{"formula": "bare Cu(110)", "case": "surface Cu atom (bonded to 12 Cu; 2.5 Å below the surface's top heavy atom; one of 12 alike)", "xc": "r²SCAN ΔSCF on r²SCAN+rVV10 geometries", "Cu 2p3/2 core-level binding energy relative to EF (calibrated against one experimental peak) [eV]": 932.77, "Cu 2p3/2 relative binding energy (substrate line set to zero) [eV]": -0.04, "initial-state part of BE(Cu 2p3/2) − BE(substrate Cu 2p3/2) [eV]": -0.05, "final-state relaxation term in BE(Cu 2p3/2) − BE(substrate Cu 2p3/2) [eV]": 0.01}